TS3, acid (H₃O⁺) hydrolysis of the Si-O bond of SiF₃-OSi(OH)₃ (SiO₂ cluster), aq., 1 further explicit water, etchant at 1 mol/L, associative path; at this point: Si-O breaks by B3LYP-D4/C-PCM -> d(Si–O) for the bond to the leaving group 2.146 Å, abs(ν_imag) 97 cm⁻¹
intermediate in the aqueous cleavage of the Si-O bond of Si(OH)3-OB(OH)2 (a cluster model of borosilicate glass) by H2PO4⁻, 3 further explicit waters, etchant at 1 mol/L, associative path; at this point: adduct by B3LYP-D4/C-PCM -> d(Si–O) for the bond to the leaving group 1.737 Å